Calculated properties

Formula & Symmetry & Theory & States at the Fermi level [per eV per atom] \\
\hline
Pt$_{6}$HfMg & #123 & r2SCAN meta-GGA & 0.67 \\
Pb$_{3}$CoZr$_{5}$ & #193 & r2SCAN meta-GGA & 0.83 \\
Pt$_{5}$RhY$_{2}$ & #55 & r2SCAN meta-GGA & 0.89 \\
Sn$_{8}$CuLa$_{4}$ & #25 & r2SCAN meta-GGA & 0.44 \\
CdHg$_{7}$H$_{12}$ & #2 & r2SCAN meta-GGA & 0.017 \\
Pt$_{2}$Ta$_{3}$Ti$_{3}$ & #155 & r2SCAN meta-GGA & 0.50 \\
Cu$_{3}$ZrY & #63 & r2SCAN meta-GGA & 0.70 \\
Al$_{4}$Co$_{5}$Mn & #123 & r2SCAN meta-GGA & 0.26 \\
SnNi$_{12}$Ge$_{3}$ & #123 & r2SCAN meta-GGA & 0.44 \\
Pt$_{7}$Ni$_{4}$Co & #2 & r2SCAN meta-GGA & 0.91 \\
Ti3Mn & Immm & r2SCAN meta-GGA & 0.66 \\
Cu$_{3}$Li$_{4}$RbF$_{12}$ & #204 & r2SCAN meta-GGA & 0.76 \\
Cu2CoGa & P4/mmm & r2SCAN meta-GGA & 0.23 \\
Au$_{2}$Sc$_{3}$La & #26 & r2SCAN meta-GGA & 0.84 \\
CuPd$_{6}$Fe$_{2}$ & #69 & r2SCAN meta-GGA & 0.55 \\
Cu$_{5}$Rh$_{3}$ & #166 & r2SCAN meta-GGA & 0.84 \\
NiPS & #198 & r2SCAN meta-GGA & 0.53 \\
Au$_{5}$V & #65 & r2SCAN meta-GGA & 0.36 \\
In$_{9}$Ag$_{2}$La$_{3}$ & #71 & r2SCAN meta-GGA & 0.47 \\
Ag6Zn2In & C2/c & r2SCAN meta-GGA & 0.25 \\
Ga$_{2}$CoLa & #63 & r2SCAN meta-GGA & 0.58 \\
ZrSiSb & P4/nmm & r2SCAN meta-GGA & 0.33 \\
Ag$_{2}$Pt$_{3}$Ba & #191 & r2SCAN meta-GGA & 0.30 \\
SnPt$_{2}$Sc$_{2}$ & #127 & r2SCAN meta-GGA & 0.51 \\